First-principles data

With r2SCAN+rVV10, we obtain for the cubic SrTiO3 (100)/orthorhombic ZnSb (100) interface a work of separation of 0.397 J/m², a shortest distance across of 2.13 Å and an interface dipole of -2.07 eV.